First-principles data

r2SCAN predicts that an extra Cl atom in amorphous Ru72B28 (in one cell, at the highest saddle of the easiest endless path, with nearby atoms B 1.82, Ru 2.24, Ru 2.25, Ru 2.30, Ru 2.51, Ru 2.76, Ru 2.79, Ru 2.87 Å away) (remark: a learned potential made the glass; no mode is imaginary here, as the unstable one also moves the host) has a lowest of the three normal-mode frequencies of chlorine in a rigid host of 240 cm-1, a Cl local vibrational mode (LVM) frequency (middle of three, fixed host) of 278 cm-1 and a highest of the three normal-mode frequencies of chlorine in a rigid host of 393 cm-1.
r2SCAN predicts that an additional Cl atom in a-W₄N (in one cell, at the most stable site, with nearby atoms W 2.38, W 2.38, W 2.55, W 2.57, N 2.64, N 2.68, N 2.69, N 2.70 Å away) (remark: a learned potential made the glass) has a lowest of the three normal-mode frequencies of chlorine in a rigid host of 261 cm-1, a Cl local vibrational mode (LVM) frequency (middle of three, fixed host) of 327 cm-1 and a highest of the three normal-mode frequencies of chlorine in a rigid host of 352 cm-1.
r2SCAN predicts that an additional Cl atom in a-W₂N (single cell, lowest-energy site, W neighbors at 2.37, 2.46, 2.60 and 2.69 Å) (remark: a most stable site has a host atom moved to another place, and a lower one may have been missed; a learned potential made the glass) has a lowest of the three normal-mode frequencies of chlorine in a rigid host of 248 cm-1, a Cl local vibrational mode (LVM) frequency (middle of three, fixed host) of 290 cm-1 and a highest of the three normal-mode frequencies of chlorine in a rigid host of 348 cm-1.
r2SCAN gives an additional Cl atom in a-Ta₇₅Si₂₅ (in one cell, at the highest saddle of the easiest endless path, with nearby atoms Si 2.34, Ta 2.37, Ta 2.38, Ta 2.40, Ta 2.80 Å away) (remark: a learned potential made the glass; no mode is imaginary here, as the unstable one also moves the host) a lowest of the three normal-mode frequencies of chlorine in a rigid host of 138 cm-1, a Cl local vibrational mode (LVM) frequency (middle of three, fixed host) of 295 cm-1 and a highest of the three normal-mode frequencies of chlorine in a rigid host of 336 cm-1.